{"formula": "Au (gold)", "sg": "Fm-3m", "case": "substrate-free layer, 0.71 nm thick, parallel to the (111) plane, thickness: 3 atomic layers, top-side adsorbate: ordered Cl at 6.8 atoms/nm², temperature: 300 K, transport direction: [10-1]", "xc": "r2SCAN", "remark": "not checked against measurements; the adsorbed atoms are so close that they probably repel and overlap", "ballistic conductance per unit width for a Fermi level shift of -0.2 eV [G₀/nm]": 5.83, "ballistic conductance per unit width for a Fermi level shift of -0.1 eV [G₀/nm]": 6.18, "ballistic conductance per unit width for a Fermi level shift of +0.1 eV [G₀/nm]": 5.61, "ballistic conductance per unit width for a Fermi level shift of +0.2 eV [G₀/nm]": 5.65}
{"formula": "TiSi2 (titanium disilicide)", "sg": "Cmcm", "case": "substrate-free layer, 1.58 nm thick, parallel to the (010) plane, [001] transport at 300 K, 11 atomic layers, two Si-terminated surfaces with an as-cut outer Si–Ti interlayer distance of 1.99 Å", "xc": "r2SCAN", "remark": "not checked against measurements", "G_ball/W [G₀/nm]": 10.7, "ballistic conductance per unit area [×10¹⁵ S/m²]": 0.528, "Sharvin conductance per unit area relative to the bulk value": 1.41, "(σ/τ)/(σ/τ)_bulk at equal constant τ": 1.38}
{"formula": "Pt2Al3", "sg": "P-3m1", "case": "substrate-free layer, 1.9 nm thick, parallel to the (10-10) plane, 16 atomic planes, both outermost planes Al, [1-210] transport at 300 K", "xc": "r2SCAN", "remark": "not checked against measurements", "ballistic conductance per unit width for a Fermi level shift of -0.2 eV [G₀/nm]": 10.8, "ballistic conductance per unit width for a Fermi level shift of -0.1 eV [G₀/nm]": 10.3, "ballistic conductance per unit width for a Fermi level shift of +0.1 eV [G₀/nm]": 8.73, "ballistic conductance per unit width for a Fermi level shift of +0.2 eV [G₀/nm]": 8.43}
{"formula": "OsAl", "sg": "Pm-3m", "case": "substrate-free layer, 2.97 nm thick, parallel to the (110) plane, conduction along [1-10] at 300 K, 14 atomic planes thick", "xc": "r2SCAN", "remark": "not checked against measurements", "G_ball/W [G₀/nm]": 37.1, "ballistic conductance per unit area [×10¹⁵ S/m²]": 0.969, "Sharvin conductance per unit area relative to the bulk value": 0.714, "(σ/τ)/(σ/τ)_bulk at equal constant τ": 0.560}
{"formula": "Mo", "sg": "Im-3m", "case": "free-standing 1.18 nm thick (111) film, 13 atomic layers, with 5.8 F atoms/nm² adsorbed in an ordered layer on the top face, 300 K, current along [1-21]", "xc": "PBEsol on rescaled r²SCAN geometries", "remark": "not checked against measurements", "ballistic conductance per unit width for a Fermi level shift of -0.2 eV [G₀/nm]": 6.91, "ballistic conductance per unit width for a Fermi level shift of -0.1 eV [G₀/nm]": 7.17, "ballistic conductance per unit width for a Fermi level shift of +0.1 eV [G₀/nm]": 7.42, "ballistic conductance per unit width for a Fermi level shift of +0.2 eV [G₀/nm]": 5.44}
{"formula": "MoSi2", "sg": "I4/mmm", "case": "free-standing 1.19 nm thick (101) film, 12 atomic layers, both faces Si-terminated and cut 0.99 Å above the next Mo layer, with 7.4 F atoms/nm² adsorbed in an ordered layer on the top face, 300 K, current along [1-1-1]", "xc": "RPBE on rescaled r²SCAN geometries", "remark": "not checked against measurements", "ballistic conductance per unit width for a Fermi level shift of -0.2 eV [G₀/nm]": 3.53, "ballistic conductance per unit width for a Fermi level shift of -0.1 eV [G₀/nm]": 3.52, "ballistic conductance per unit width for a Fermi level shift of +0.1 eV [G₀/nm]": 3.36, "ballistic conductance per unit width for a Fermi level shift of +0.2 eV [G₀/nm]": 2.78}
{"formula": "WSi2", "sg": "I4/mmm", "case": "free-standing 3.12 nm thick (001) film, 24 atomic layers, both faces Si-terminated and cut 1.29 Å above the next W layer, 300 K, current along [010]", "xc": "RPBE on rescaled r²SCAN geometries", "remark": "not checked against measurements", "G_ball/W [G₀/nm]": 8.36, "ballistic conductance per unit area [×10¹⁵ S/m²]": 0.206, "Sharvin conductance per unit area relative to the bulk value": 1.57, "(σ/τ)/(σ/τ)_bulk at equal constant τ": 1.20}
{"formula": "Ru2Al3", "sg": "I4/mmm", "case": "substrate-free layer, 0.87 nm thick, parallel to the (110) plane, conduction along [1-10] at 300 K, 4 atomic planes thick", "xc": "RPBE on rescaled r²SCAN geometries", "remark": "not checked against measurements", "ballistic conductance per unit width for a Fermi level shift of -0.2 eV [G₀/nm]": 7.55, "ballistic conductance per unit width for a Fermi level shift of -0.1 eV [G₀/nm]": 6.64, "ballistic conductance per unit width for a Fermi level shift of +0.1 eV [G₀/nm]": 5.24, "ballistic conductance per unit width for a Fermi level shift of +0.2 eV [G₀/nm]": 4.57}